Y6PAs5 in C2/m by GGA-PBEsol => average DOS within approximately ±0.4 eV of the Fermi level 0.118 states/eV per atom
cubic perovskite barium zirconium oxide by r2SCAN50 => calculated max. energy gap near E_F 8.127 eV, calculated electronic gap between occupied and empty levels 8.127 eV; vs lab value: band gap 5.3 eV (cubic perovskite)
Mo-Pd compound MoPd₅ in Cmmm, (010) facet, 17.4 Å thick by MS-B86bl => average DOS within approximately ±0.2 eV of the Fermi level 0.891 states/eV per atom
La-Zn-In compound La₂Zn₂In in P4/mbm, Laᵢ×, cell size N_atoms = 30 by GGA-PBEsol => average DOS within approximately ±0.4 eV of the Fermi level 0.801 states/eV per atom
Nb3Te4 in P63/m, V substituting for Nb, 1 in 12 by BLYP (remark: doubtful: it includes the strain energy of another functional's geometry) => energy of substitution 0.53 eV
calcium gold aluminum silicide (CaAu₄Al₈Si) in P4mm by HSE => average DOS within approximately ±0.4 eV of the Fermi level 0.229 states/eV per atom
Mg-Sc-Ir-Pt compound MgScIrPt in P4mm, Cd_{Mg}, substituted fraction x = 1/8 by r²SCAN => average DOS within approximately ±0.4 eV of the Fermi level 0.242 states/eV per atom
Sr-Ca-Zn compound Sr₃Ca₄Zn in P4/mmm, (110) facet, 13.7 Å thick by r2SCAN+D3(BJ) (remark: doubtful: it includes the strain energy of another functional's geometry) => surface formation energy 0.49 J/m²
AgTeCl₂F₄ in I4/mmm by HSE => calculated energy gap 0.00 eV
Fe-Co compound Fe₃Co in C2/m, Zn_{Fe} (site 2 of 3), substituted fraction x = 1/24 by SevenNet-l3i5 (machine-learned potential) (remark: doubtful: it relaxed to a cell whose proportions differ from the given one's by over 8%) => energy of substitution 0.02 eV
Pt5S4Se3Te3 in P3m1, neutral Te interstitial, 45-atom cell by HSEsol => average DOS within approximately ±0.4 eV of the Fermi level 0.187 states/eV per atom
Y-Zn-Sn compound Y₆Zn₅Sn in C2/m, In_{Zn} (site 2 of 3), substituted fraction x = 1/10 by GGA-PBEsol => average DOS within approximately ±0.4 eV of the Fermi level 0.735 states/eV per atom
Zn-Ir-Sn compound ZnIr₂Sn₂ in P3̄m1, Ir_{Zn}×, 30-atom cell, μ_i = μ_i(pure element) by r2SCAN+SOC (remark: doubtful: it includes the strain energy of another functional's geometry) => formation enthalpy 1.45 eV
cadmium zinc sulfide (CdZn₅S₆) in R3, Hᵢ×, 24-atom cell, μ_i = μ_i(pure element) by r2SCAN+rVV10 => formation enthalpy 2.28 eV
trivanadium tetrasulfide in P6₃/m, C_{S} (4-fold site), substituted fraction x = 1/16 by r2SCAN+SOC (remark: doubtful: it includes the strain energy of another functional's geometry) => energy of substitution 3.19 eV
Ru-Ni-Pt compound RuNiPt₄ in Amm2 by GGA-PBEsol => net magnetic moment μ 0.25 μB/atom
Cr-Pd-Au compound CrPd₉Au₂ in P4/mmm, Heᵢ×, 24-atom cell, μ_i = μ_i(pure element) by r²SCAN (remark: not the ground state; doubtful: it includes the strain energy of another functional's geometry) => formation enthalpy 3.69 eV
LaZn3Si in I4mm by HSE => average DOS within approximately ±0.4 eV of the Fermi level 0.236 states/eV per atom
La₅NO₂Se₄ in C2/m by r²SCAN => calculated energy gap 1.71 eV
Sr2YCu3O6 in P4/mmm, (101) surface, 10.7 Å film by GGA-PBEsol => work function 3.57 eV
Nb-Co-Cu compound NbCoCu in Amm2, Mn_{Co} (6-fold site), substituted fraction x = 1/12 by HSE => average DOS within approximately ±0.4 eV of the Fermi level 0.562 states/eV per atom, spin polarisation in the vicinity of the Fermi level -10.85 %, total magnetic moment per cell 32.92 μB, max. atomic spin moment m_s 3.817 μB
V-Ru-Ir compound V₄Ru₄Ir₅ in I4/m, (101) facet, 10.5 Å thick by HSE (remark: doubtful: it includes the strain energy of another functional's geometry) => surface formation energy 3.26 J/m²
Ti4RuNi3 in P4/mmm, Co substituting for Ru, 1 in 4 by GGA-PBEsol => average DOS within approximately ±0.4 eV of the Fermi level 1.213 states/eV per atom
Ni-Au-Sn compound NiAuSn₆ in C2/m, As_{Sn} (site 3 of 4), substituted fraction x = 1/24 by r2SCAN+rVV10+SOC => average DOS within approximately ±0.4 eV of the Fermi level 0.446 states/eV per atom
Ba-Ir-Cu compound Ba₂IrCu in R3m, Pt_{Cu}, substituted fraction x = 1/7 by r2SCAN+SOC => average DOS within approximately ±0.4 eV of the Fermi level 0.652 states/eV per atom
Nb4V2C3 in P31m, (10-10) surface, 13.7 Å film by r²SCAN => work function 3.39 eV
MnAgIn₂Se₂S₂ in Fmm2 by r²SCAN (remark: doubtful: it includes the strain energy of another functional's geometry) => formation energy per atom -0.60 eV/atom
Cd4SnS4Se in R3m, (11-20) surface, 3.9 Å film by GGA-PBEsol => surface formation energy 0.27 J/m²
hafnium niobium nitride (HfNb₂N) in P4/nmm by HSE => average DOS within approximately ±0.2 eV of the Fermi level 0.605 states/eV per atom
Ga4SiO8 in C2/m, (001) surface, 15.1 Å film by GGA-PBEsol => CBM depth below vacuum 5.52 eV
Si₄CSnGe₂ in Cm by GGA-PBEsol (remark: doubtful: the cell and its end members may not have kept one structure) => excess enthalpy over a mechanical mixture of Cm Si₄CGe₃ and Cm Si₄CSn₃ 87.86 meV atom⁻¹
Sb2Te2SeS in P-1 by SOGGA => mean atomic volume 27.6 Å^3/atom